Q: What does r2SCANh give for triclinic PbLa7GaAl7O24 (P1)?
A: The calculated band-gap energy is 1.71 eV.

Task: estimate the r2SCAN result for tetragonal TlTi2OTe2 (P4/mmm).
Answer: calculated band-gap energy 0.00 eV

Task: estimate the r2SCAN result for Ti6NiPd (Pm-3).
Answer: calculated band-gap energy 0.00 eV

Task: estimate the r2SCAN result for rhombohedral Zr2B3H (R-3m).
Answer: calculated band-gap energy 0.00 eV

Q: What does an optimally tuned hybrid with spin-orbit coupling give for RaHgTe2 (I4/mcm)?
A: The calculated band-gap energy is 2.29 eV.

Task: estimate the r2SCAN result for triclinic gadolinium titanium oxide Gd8Ti4O19 (P-1).
Answer: calculated band-gap energy 1.05 eV

Task: estimate the HSE06+D3 result for trigonal calcium tin telluride Ca2SnTe3 (P-3m1).
Answer: calculated band-gap energy 1.11 eV

Task: estimate the r2SCAN result for tetragonal zirconium tin selenide ZrSnSe (P4/nmm).
Answer: calculated band-gap energy 0.00 eV